DFT results

Formula & Symmetry & Method & Remark & Energy of formation [eV per atom] \\
\hline
BaS$_6$ & No. 15 & r2SCAN & - & -0.65 \\
C$_{10}$H$_6$Cl$_2$AuI$_4$N$_2$ & No. 2 & rVV10 & - & -0.06 \\
Pb8Te3SeH8 & C2/m & AM05 & doubtful: it includes the strain energy of another functional's geometry & 0.06 \\
HgCoCd$_2$Te$_4$ & No. 25 & MACE-MPA-0 (machine-learned potential) & - & -0.20 \\
Pb2MgSbAs & Cmc21 & PBEsol & - & -0.13 \\
Ni$_2$ZrGe & No. 194 & SCAN & doubtful: it includes the strain energy of another functional's geometry & -0.72 \\
FeV$_4$Te$_4$ & No. 87 & r2SCAN & - & -0.35 \\
CdMgSe$_2$ & No. 187 & PBEsol+D3(BJ) & - & -0.77 \\
La2Li3AlGa4 & P-4m2 & r2SCAN & - & -0.49 \\
MgHg3Se3Te & Pmm2 & N12 & - & -0.19 \\
CdAl4Sb4S & R3m & SevenNet-0 (machine-learned potential) & - & -0.30 \\
Ga$_4$Sb$_3$PS$_4$ & No. 8 & r2SCAN & doubtful: it includes the strain energy of another functional's geometry & -0.43 \\